DFT results

Crystal	Space group	System	Method	Remark	Surface energy [J/m²]
orthorhombic In3Ga2AsSb4 (100) surface	Imm2	t_film = 6.7 Å	BEEF-vdW	doubtful: it includes the strain energy of another functional's geometry	0.45
NbTi2C3	P-3m1	(11-20) surface, 9.2 Å film	r2SCAN+SOC	doubtful: it includes the strain energy of another functional's geometry	3.70
rhombohedral Co2CuSn4 (10-11) surface	R-3m	t_film = 10.5 Å	r2SCAN	-	1.05
TiFePt2	I4/mmm	(100) surface, 7.7 Å film	PET-OMat-S (machine-learned potential)	-	2.19
tetragonal ScZr4Cu (110) surface	P4/mmm	t_film = 4.5 Å	PET-OMat-S (machine-learned potential)	-	1.23
Pt3PdNi4	P4mm	(110) surface, 3.8 Å film	EAM (force field)	-	2.32
U2RuC2	I4/mmm	(001) surface, 18.5 Å film	PBEsol+SOC	-	2.34
Sn2Ge3SeTe4	R3m	(11-20) surface, 4.3 Å film	SCAN+rVV10	doubtful: it includes the strain energy of another functional's geometry	0.34
orthorhombic YGe3 (100) surface	Cmcm	t_film = 6.0 Å	HSE06	doubtful: it includes the strain energy of another functional's geometry	1.26
tetragonal LaPdGeP (100) surface	P4/nmm	t_film = 10.4 Å	r2SCAN	-	1.23
monoclinic TaMo10 (110) surface	C2/m	t_film = 12.4 Å	rev-vdW-DF2	doubtful: it includes the strain energy of another functional's geometry	3.44
orthorhombic BaMnN3 (100) surface	Cmcm	t_film = 6.2 Å	r2SCAN	doubtful: the cells may differ in a second way, such as a distortion that only some of them made, so their differences needn't come from the stated change	1.02
tetragonal Pt2Ni3Al5 (101) surface	P4/mmm	t_film = 11.6 Å	r2SCAN+rVV10	-	2.46
trigonal CaCu2S2 (11-20) surface	P-3m1	t_film = 11.5 Å	HSE06	-	0.61
tetragonal ordered W0.5Mo0.5Al (110) surface	P4mm	t_film = 4.6 Å	HSE06	doubtful: it includes the strain energy of another functional's geometry	1.92
rhombohedral InAl4P4As (11-20) surface	R3m	t_film = 7.9 Å	PET-OMAD-S+D3(BJ) (machine-learned potential)	-	1.13
tetragonal Sc2Zr2Ag (110) surface	I4/mmm	t_film = 4.5 Å	LDA	doubtful: it includes the strain energy of another functional's geometry	1.38
orthorhombic ScHfGe4 (010) surface	Amm2	t_film = 11.4 Å	PET-OMat-S (machine-learned potential)	-	1.42
hexagonal CaAuP (11-20) surface	P6_3/mmc	t_film = 8.5 Å	mBEEF	doubtful: it includes the strain energy of another functional's geometry	0.84
monoclinic CaMg2Cu2 (010) surface	C2/m	t_film = 8.1 Å	rev-vdW-DF2	doubtful: it includes the strain energy of another functional's geometry	0.91
tetragonal TaW4Ir5 (110) surface	P4/mmm	t_film = 3.9 Å	r2SCAN+rVV10	-	3.69
orthorhombic Ti3VC3 (001) surface	Cmcm	t_film = 10.8 Å	r2SCAN	-	1.80
hexagonal TaWGe (10-10) surface	P-62m	t_film = 6.1 Å	PET-MAD-S 1.6 (machine-learned potential)	-	2.58
SmRhO3	Pnma	(100) surface, 11.4 Å film	PBEsol	-	1.38
monoclinic Ca3Ni2Ga4 (010) surface	C2/m	t_film = 4.3 Å	PBEsol	-	0.99
tetragonal LaTaGe (100) surface	P4/nmm	t_film = 8.1 Å	HSEsol	doubtful: it includes the strain energy of another functional's geometry	1.67
trigonal Rh2NiZn3 (10-10) surface	P-3m1	t_film = 7.2 Å	r2SCAN	-	2.06
orthorhombic Ba2ZnBi2 (100) surface	Cmc2_1	t_film = 9.7 Å	HISS	doubtful: it includes the strain energy of another functional's geometry	0.60
RuCoNi2	P-6m2	(11-20) surface, 6.4 Å film	WC	doubtful: it includes the strain energy of another functional's geometry	3.05
tetragonal CaCo2Si2N (100) surface	I4/mmm	t_film = 7.4 Å	r2SCAN+rVV10	-	2.17
CsGaBr4	Pnma	(100) surface, 6.1 Å film	HSE12	doubtful: it includes the strain energy of another functional's geometry	0.03
tetragonal Y2CoAl (110) surface	P4/mmm	t_film = 4.8 Å	WC	doubtful: it includes the strain energy of another functional's geometry	1.38